Calculated properties

Cu2RhSr2 in Immm, orthorhombic
functional: r2SCAN meta-GGA
elastic constant (C11): 114 GPa
elastic constant (C12): 54.2 GPa
elastic constant (C13): 30.3 GPa
elastic constant (C22): 86.2 GPa
elastic constant (C23): 31.5 GPa
elastic constant (C33): 77.3 GPa

RhCuGa2 in Cmme
functional: r2SCAN meta-GGA
elastic constant (C44): 81.4 GPa
elastic constant (C55): 50.1 GPa
elastic constant (C66): 93.3 GPa

AlNi3Zr2 in P63/mmc, hexagonal
functional: r2SCAN meta-GGA
elastic constant (C11): 291 GPa
elastic constant (C12): 81.4 GPa
elastic constant (C13): 99.9 GPa
elastic constant (C33): 287 GPa
elastic constant (C44): 47.8 GPa

SrAg4 in I4/mmm
functional: r2SCAN meta-GGA
elastic constant (C11): 62.7 GPa
elastic constant (C12): 47.8 GPa
elastic constant (C13): 58.2 GPa
elastic constant (C33): 87.4 GPa
elastic constant (C44): 16.1 GPa
elastic constant (C66): 17.4 GPa